## K2TaNbO6 (Pm), -2.25% biaxial strain in the (001) plane
HSE06@PBE results
computed smallest direct gap: 4.469 eV

## rhombohedral Cd3PbS4 (No. 160)
DFT (PBEsol) results
computed smallest direct gap: 1.414 eV

## tetragonal Hg2P2Pb (No. 115), under an applied pressure of 3 GPa
PET-MAD-S 1.6 (machine-learned potential) results
volume: 22.7 Å³ per atom

## fluorite F2Mg (No. 225), ε_[110] = -1%, uniaxial
vdW-DF-cx results
remark: doubtful
hole mass (harmonic mean over directions): 2.071 m_e

## monoclinic FeNi (No. 12), ε_[010] = +1.5%, uniaxial
PET-OMat-S (machine-learned potential) results
energy relative to the unstrained cell: 1.703 meV/atom
uniaxial stress, positive in tension: 3.106 GPa

## La2CoTiO6 (Fm-3m)
SevenNet-0 (machine-learned potential) results
volume: 12.3 Å³ per atom

## orthorhombic Co7W (No. 25), keeping the FeCo7 lattice
DFT (PBE) results
net moment: 1.02 μB per atom

## rhombohedral Al2HfN7Ti4 (No. 160)
MACE-MPA-0 (machine-learned potential) results
bulk modulus: 235 GPa

## Sb2Se2Te, two-dimensional structure, ε_biax = -1.5% in plane
DFT-LDA results
lowest optical phonon at the zone centre (negative if imaginary): 51.64 cm⁻¹

## rhombohedral Ag3Co3Sn2 (No. 166)
DFT (PBEsol) results
net moment: 0.41 μB per atom

## orthorhombic GePtSiTi (No. 31), ε_[100] = +1%, uniaxial
r2SCAN meta-GGA results
energy relative to the unstrained cell: 0.640 meV/atom
uniaxial stress, positive in tension: 1.362 GPa

## trigonal HfTe2 (No. 164)
r2SCAN+rVV10 results
density of states within about 0.2 eV of the Fermi level: 0.230 states/eV per atom
mean Fermi velocity: 4.757 10⁵ m/s